- tetragonal GaIn2LiAs2Se2 (P-4m2): r2SCAN+rVV10 net magnetic moment μ 0.00 μ_B/atom
- orthorhombic Tc2Re3Mo3Zr4 (Amm2): DFT (r2SCAN) net magnetic moment μ 0.00 μ_B/atom
- SiO2S (R-3m): DFT (r2SCAN) net magnetic moment μ 0.00 μ_B/atom
- cubic Tl3AsTe3 (P2_13): r2SCAN+rVV10 net magnetic moment μ 0.00 μ_B/atom
- monoclinic Mo3V2O14 (C2): r2SCAN+U net magnetic moment μ 0.00 μ_B/atom
- rhombohedral Y5LaCa2Te8 (R-3m): r2SCAN+rVV10 net magnetic moment μ 0.00 μ_B/atom
- rhombohedral Al4GaAs5 (R3m): DFT (r2SCAN) net magnetic moment μ 0.00 μ_B/atom
- rock-salt aluminium nitride: r2SCAN+rVV10 net magnetic moment μ 0.00 μ_B/atom
- tetragonal Au2MgSiTe4 (I-42m): r2SCAN+rVV10 net magnetic moment μ 0.00 μ_B/atom
- tetragonal GaPrLi2S4 (I-42m): DFT (r2SCAN) (remark: 4f moments left out) net magnetic moment μ 0.00 μ_B/atom
- monoclinic magnesium tetraphosphide (MgP4) (P2_1/c): DFT (r2SCAN) net magnetic moment μ 0.00 μ_B/atom
- triclinic Ti2BiNaO2F8 (P1): r2SCANh net magnetic moment μ 0.00 μ_B/atom
- TiMo2 (P-3m1): r2SCAN+rVV10 net magnetic moment μ 0.00 μ_B/atom
- triclinic BiPb6TlCs8O12 (P1): hybrid DFT (HSE06) net magnetic moment μ 0.00 μ_B/atom
- orthorhombic CoTa4Si (Cmme): DFT (r2SCAN) net magnetic moment μ 0.00 μ_B/atom
- VReB2 (I41md): DFT (r2SCAN) net magnetic moment μ 0.00 μ_B/atom